We ran Boltzmann equation in r2SCAN+U on tetragonal perovskite O3PbV (temperature: 300) (remark: without scattering by spins) and found that its directionally averaged κ_L at room temperature (BTE, r2SCAN+U) is 11.52 W/(m·K), its lattice thermal conductivity along the least conductive direction at room temperature (r2SCAN+U) is 7.79 W/(m·K) and its ratio of the largest to the smallest principal lattice thermal conductivity at room temperature in r2SCAN with a Hubbard U correction is 1.7. When RaSn3 in #194 is calculated with r2SCAN, the enthalpy of formation is -0.43 eV per atom. We ran r2SCAN on Cu3O6Ru in #148 and found that its modulus of elasticity in shear is 71 GPa and its modulus of elasticity in tension is 186 GPa. We ran r2SCAN+rVV10 on AsInSe2Zn2 in #44 and found that its ρ is 5.43 g/cm³ and its cohesive energy (E_coh) is 3.04 eV per atom. When CrMoP4 in #8 is calculated with r2SCAN, the modulus of elasticity in shear is 134 GPa and the modulus of elasticity in tension is 322 GPa. We ran r2SCAN+rVV10 on CuIrLiRhSn2Zr2 in #160 and found that its ρ is 9.79 g/cm³, its E_hull (compound itself excluded from the hull) is 47 meV atom⁻¹ and its cohesive energy (E_coh) is 5.46 eV per atom. We ran HSE06 on O6SiZn4 in #143 and found that its cell volume per atom is 12.8 A^3/atom. We ran r2SCAN+U on O14Sr5W3 in #14 and found that its ρ is 6.54 g/cm³ and its E_hull (compound itself excluded from the hull) is 63 meV atom⁻¹. When B2MgO6Zr in #148 is calculated with r2SCAN, the bulk modulus B_0 is 149 GPa. When Cd12In12Na5 in #187 is calculated with r2SCAN, the cell volume per atom is 27.0 A^3/atom. When AlNaTe2 in #122 is calculated with HSE06+D3, the theoretical minimum vertical gap between the valence and conduction bands is 3.15 eV, the theoretical band gap including spin-orbit coupling is 2.98 eV, the ρ is 4.12 g/cm³ and the E_hull (compound itself excluded from the hull) is 49 meV atom⁻¹. We ran r2SCAN on Sc4TiNb4N2 in I4/mmm and found that its cell volume per atom is 16.5 A^3/atom.